Calculated properties

## Si(100)-(2×1) surface with one NH2 and one H per dimer (all NH2 on the same side of the dimer row), etch step (*Si)2(*SiH)Si(NH2) + HF(g) → (*Si)(*SiH)SiF(NH2) + *SiH (HF breaking the Si-Si back bond), periodic slab with a lateral area of 1.18 nm²
transition-state theory on HSE06-D3(BJ)//r2SCAN+rVV10 results
remark: r2SCAN+rVV10 missed its lab check on barriers
log base 10 of the number of barrier crossings per second per open site from the gas at 250 °C and 1 Torr: -7.9
log base 10 of the number of barrier crossings per second per open site from the gas at 600 °C and 1 Torr: -3.4
log₁₀[k(25 °C)/s⁻¹] for reaction from the adsorbed complex: -17.6
log₁₀[k(250 °C)/s⁻¹] for reaction from the adsorbed complex: -4.3
log₁₀[k(600 °C)/s⁻¹] for reaction from the adsorbed complex: 2.9

## amorphous SiO2 with 4.1 OH per nm², etch step (*O)3SiF + CHF3(g) → (*O)2SiF2 + *OCHF2 (CHF3 breaking the Si-O back bond), at the Si that starts bonded to F at 1.58, O at 1.60, O at 1.61 and O at 1.63 Å, whose 1.63 Å bond breaks, 1.45 nm² cell
transition-state theory on r2SCAN+rVV10 results
remark: this method missed its lab check on barriers; one patch of a glass that a learned potential made; one site of one small amorphous model; the reference surface relaxed to a lower form; the saddle may be that of another motion; the surface is metastable, as it has a lower form
log base 10 of the number of barrier crossings per second per open site from the gas at 25 °C and 1 Torr: -31.5
log base 10 of the number of barrier crossings per second per open site from the gas at 250 °C and 1 Torr: -17.3
log base 10 of the number of barrier crossings per second per open site from the gas at 600 °C and 1 Torr: -9.6
log₁₀[k(25 °C)/s⁻¹] for reaction from the adsorbed complex: -26.8
log₁₀[k(250 °C)/s⁻¹] for reaction from the adsorbed complex: -10.2
log₁₀[k(600 °C)/s⁻¹] for reaction from the adsorbed complex: -1.3